## Sc- and Mo-codoped o-ZrO2 (Pca2₁), Sc at 12.5% and Mo at 6.25% of the cation sublattice, unstressed, one Zr26Sc4Mo2O64 SQS, uniform polarization inversion, polar → tetragonal → reversed polar
DFT-PBEsol results
remark: the same calculation in r2SCAN+rVV10 missed its lab check; real films switch at far lower fields
intrinsic coercive field from the maximum slope of the switching path, forward: 7.3 MV/cm
intrinsic Ec from the steepest slope of the path (backward): 7.0 MV/cm

## reaction 3.362 W(s) + CH3CH(CH3)OH(g) → 0.02128 W17O47(s) + 3 WC(s) + 4 H2(g)
optB88-vdW//rev-vdW-DF2 results
remark: not checked against measurements
electronic energy change of the reaction, ΔE: -1.20 eV
Gibbs free energy change at 200 °C for gaseous reactants and products each at 1 bar: -3.46 eV
Gibbs free energy change at 300 °C for gaseous reactants and products each at 1 bar: -3.74 eV
Gibbs free energy change at 400 °C for gaseous reactants and products each at 1 bar: -4.03 eV

## aqueous conversion of [NbO(C10H13N2O8)(H2O)] (distorted pentagonal bipyramidal, singlet, ligand bound by 2 amine N and 3 carboxyl O, protonated at carboxyl O) to [Nb(C10H12N2O8)(OH)] (pentagonal bipyramidal, singlet, ligand bound by 2 amine N and 4 carboxyl O), balanced by liquid water; ligand, in any protonation state: ethylenediaminetetraacetate
ωB97M-V/SMD//B3LYP-D4 with no outer waters results
remark: not checked against measurements
standard free energy change ΔG° at 25 °C: -11.1 kJ mol⁻¹

## rock salt GaN with Ca on 12.5% of the cation sites and Sn on 12.5% of the cation sites, stress-free, one quasi-random Ga36Ca6Sn6N48 cell
r2SCAN+rVV10 results
remark: this method missed its lab check
energy relative to the wurtzite phase: 558.0 meV per formula unit

## fluorinated wurtzite ZnO(10-10) with 11.9 F/nm², ligand transfer F* + Al(CH3)3 → CH3* + AlF(CH3)2, which hands CH3 to a top Zn atom (originally bonded to 4 F and 1 O), 1.34 nm^2 surface supercell
r2SCAN+rVV10 results
remark: this method missed its lab check on barriers; a higher saddle may lie on the way; a lower path may exist; a more strongly bound state lies off this path; the saddle may be that of another motion; the surface is metastable, as it has a lower form
overall energy barrier, desorption included (largest energy rise from any state to any later state): 1.61 eV

## reaction Mo(Cp)* → Mo* + (Cp)* on Mo/Si-terminated tetragonal MoSi2(110)
RPBE//rev-vdW-DF2 results
remark: DFT didn't follow the whole path
forward barrier Ea,fwd, referenced to the adsorbed reactant: 2.66 eV

## gas-phase ligand exchange TaCp(CO)4 + AlH3 → TaH(CO)4 + AlH2Cp
ωB97M-V//ωB97X-D3(BJ) results
remark: not checked against measurements
enthalpy change from reactants to products at 298 K: 232.9 kJ mol⁻¹
reaction Gibbs energy ΔrG at 100 °C and 1 bar: 218.4 kJ mol⁻¹
reaction Gibbs energy ΔrG at 200 °C and 1 bar: 213.6 kJ mol⁻¹
reaction Gibbs energy ΔrG at 300 °C and 1 bar: 208.6 kJ mol⁻¹
reaction Gibbs energy ΔrG at 400 °C and 1 bar: 203.4 kJ mol⁻¹

## cubic ordered Mg0.75Cd0.25Te in P-43m, no. 215, Cd-site Nb (NbCd), chemically ordered alloy
r2SCAN+rVV10 with HSE06 band edges results
maximum stable charge state, q_max: 2 e
lower limit of the stable charge states: 0.00 e